Simulation summary

We ran rev-vdW-DF2 on the step in which adsorbed NH2 and adsorbed O react to give adsorbed NH and adsorbed OH on Co/Si-terminated CoSi2(110) (remark: not checked against measurements) and found that its ΔEr (each adsorbed species calculated separately) is 0.66 eV. We ran r²SCAN+rVV10 on the reaction Si-O + HBr → Si-Br + H-O of one molecule with one Si-O bond in amorphous organosilicate dielectric (SiCOH) with a CH2 bridge fraction of 0.25 (model composition Si32C16O48H32) (single typical site: bond length 1.62 Å, Si under attack with 4 O neighbors, departing O with 2 Si neighbors and a bond angle of 144°) (remark: not checked against measurements; the glass is a bond-switching model) and found that its pre-reactive complex energy relative to the separated reactants (free molecule and empty glass) is 0.23 eV.